{"compound": "BaInGa2", "space_group": "Pnma", "method": "r²SCAN", "Vzz(Ba) [×10²¹ V/m²]": -0.49, "quadrupole asymmetry parameter for barium": 0.05, "magnitude of the Ba quadrupole coupling constant [MHz]": 2.81, "max. NQR freq. (Ba) [MHz]": 1.41, "Vzz(In) [×10²¹ V/m²]": -3.82, "quadrupole asymmetry parameter for indium": 0.58}
{"compound": "Mo4GaAlC2", "space_group": "P-6m2", "method": "r²SCAN", "unscreened Drude plasma energy [eV]": 4.90, "smallest eigenvalue of the unscreened plasma frequency tensor [eV]": 2.50, "ħω of the lowest plasmon [eV]": 22.39, "quasi-static Q_LSPR (−ε1/ε2) at 633 nm": 0.30, "solar absorptance αs (opaque) [%]": 43, "visible transmittance T_vis at a film thickness of 10 nm [%]": 37}